Simulation summary

A surface O atom (bonded to Al, and to Mo of the adsorbate; 0.5 Å above the adsorbate-free surface's top heavy atom) beside the adsorbed product of the step O-MoCl4* + H2O → O-MoCl3(OH)* + HCl (earlier: MoCl5 binds at O-H and loses Cl as HCl) on hydroxylated α-Al2O3(0001) surface with 15.3 bridging OH groups per nm² (coverage 0.73 per nm²) was studied in r2SCAN+rVV10 (remark: the product may have lower forms), where its bond length O-Al equals 2.01 Å and its bond length O-Mo (to the adsorbate) equals 1.73 Å.